Simulation summary

Compound, Symmetry, Functional, Remark, Mixing enthalpy with respect to Fm-3m InN and Fm-3m NbN [meV/atom]
InNb₃N₄, "Pm-3m, #221", GGA-PBE, doubtful: it includes the strain energy of another functional's geometry, 229.2